Simulation summary

| Crystal | Space group | System | Method | Electron work function [eV] |
|---|---|---|---|---|
| InMg3 | P6_3/mmc, #194 | (30-31) surface plane | DFT-LDA | 4.0 |
| Al3TcZr2 | P6_3/mmc, #194 | (11-20) surface plane | r2SCAN meta-GGA | 4.1 |
| CaCr4C4 | I4/m | (110) surface | r2SCAN meta-GGA | 2.1 |
| CuHfSi | Pnma, #62 | (001) surface plane | r2SCAN meta-GGA | 4.6 |
| CrBaN2 | Cmce, #64 | (010) surface plane | r2SCAN meta-GGA | 2.0 |
| Ta2Si | I4/mcm, #140 | (312) surface plane | r2SCAN meta-GGA | 4.2 |
| ZnNbTi2 | I4/mmm, #139 | (101) surface plane | r2SCAN meta-GGA | 3.8 |
| VTi2O4 | Fdd2, #43 | (100) surface plane | r2SCAN meta-GGA | 3.6 |
| In4Pd15Zr | P4/mmm, #123 | (115) surface plane | r2SCAN meta-GGA | 4.7 |
| SnZnCa | P6_3/mmc, #194 | (10-12) surface plane | r2SCAN meta-GGA | 3.4 |
| PtFe8 | I4/mmm, #139 | (107) surface plane | r2SCAN meta-GGA | 4.6 |
| CaGeN | P4/nmm, #129 | (210) surface plane | r2SCAN meta-GGA | 3.0 |
| Al12FeMn | Amm2, #38 | (010) surface plane | r2SCAN meta-GGA | 3.9 |
| Nb3Ge | P4_2/n, #86 | (130) surface plane | r2SCAN meta-GGA | 3.9 |
| Bi2Ca3O | Cmcm, #63 | (110) surface plane | r2SCAN+rVV10 | 4.0 |
| SnSiTe3 | P-31m, #162 | (10-13) surface plane | r2SCAN+rVV10 | 5.0 |
| CoMo2B2 | Immm, #71 | (112) surface plane, nonmagnetic calculation | r2SCAN meta-GGA | 4.9 |
| BeCu3 | P4/mmm, #123 | (103) surface plane | r2SCAN meta-GGA | 4.8 |
| GaCu2Sc3 | P-3m1, #164 | (0001) surface plane | r2SCAN meta-GGA | 3.1 |
| AlCo4Mn3 | I4/mmm, #139 | (211) surface plane | r2SCAN meta-GGA | 4.0 |
| RuY3 | Pnma, #62 | (031) surface plane | r2SCAN meta-GGA | 3.1 |
| cubic CoSrO3 | - | (210) surface plane | r2SCAN meta-GGA | 5.0 |
| Tc4Zr3U | Pmmm, #47 | (112) surface plane | r2SCAN meta-GGA | 4.0 |
| Ir3Si | I4/mcm, #140 | (112) surface plane | r2SCAN meta-GGA | 5.1 |
| OsPS | P2_1/c, #14 | (100) surface plane | r2SCAN+rVV10 | 5.0 |
| beta-Ti3Au | Pm-3n | (211) surface | r2SCAN meta-GGA | 3.7 |
| MnNiSi | Pnma | (112) surface | r2SCAN meta-GGA | 4.7 |
| CoLaAs2 | P4/nmm, #129 | (100) surface plane | r2SCAN meta-GGA | 3.6 |
| AlSc2 | P6_3/mmc, #194 | (11-24) surface plane | r2SCAN meta-GGA | 3.7 |
| Pd7Mn3 | C2/m, #12 | (10-1) surface plane | r2SCAN meta-GGA | 4.4 |
| InPt5Si | P4/mmm, #123 | (113) surface plane | r2SCAN meta-GGA | 5.0 |
| CaHg8 | I4/mmm | (301) surface | r2SCAN meta-GGA | 3.8 |